Crystal; Symmetry; Case; Method; Remark; Average electron effective mass [m_e]
monoclinic YInSi2O7; C2, no. 5; -; DFT-PBE; -; 0.47
monoclinic yttrium tantalate (YTaO4); P21, no. 4; -; DFT-PBEsol; -; 1.39
monoclinic GeSi3O8; C2, no. 5; -; SCAN; -; 0.57
ZrSnHf2Si2O12; C2; -; DFT-r2SCAN; -; 0.86
rhombohedral Al2InGaO6; R3, no. 146; -; MS2; -; 0.30
Ge3Si3N8; Imm2; -; DFT (LDA); -; 0.36
Sn3GeSe8; P-3m1; sheet, 1 layer; PBE+D3(BJ); -; 0.37
monoclinic Cd2MgZn3O6; Cm, no. 8; -; DFT-PBE; -; 0.13
orthorhombic CsKPdCl4; Imma, no. 74; -; DFT-PBEsol; -; 1.19
monoclinic GeBiSbTe4; P21/m, no. 11; -; rev-vdW-DF2; -; 0.12
rhombohedral ScInO3; R-3, no. 148; -; DFT-PBE; -; 0.44
BN; P-6m2; sheet, 3 layers; GLLB-SC; -; 0.54
InAlS3; Cc; -; PBE+D3(BJ); -; 0.31
triclinic GeSiS3O; P1, no. 1; -; DFT-PBEsol; doubtful; 0.87
tetragonal BST50 (BaSrTi2O6); I4mm, no. 107; -; DFT-PBEsol; -; 0.61
monoclinic InAuS3; Cc, no. 9; -; DFT-PBE; -; 0.82